Computed values

Crystal  Symmetry  Case  Method  Result
rhombohedral BiSbBr$_6$  R3, no. 146  2D form, 1 monolayer  PBE+D3(BJ)  mean distance to the nearest neighbour 2.838 Å; height between the outermost atoms 3.328 Å; lattice constant a 7.078 Å
(0 0 1)-oriented orthorhombic Co$_2$P surface  Pnma, no. 62  9.8 Å thick  DFT (PBEsol)  mean distance to the nearest neighbour 2.167 Å; distance between the film's outermost nuclei 8.297 Å; shortest distance between two atoms 2.121 Å
theta-Al$_2$O$_3$  -  V$_{Al}^{0}$ (6-fold site), 30 atoms/cell  vdW-DF2  net spin moment of the cell 3 μB; largest spin moment on one atom 0.510 μB
triclinic SnSiGeO$_6$  P1, no. 1  -  HSE06@PBE  calculated band gap 4.87 eV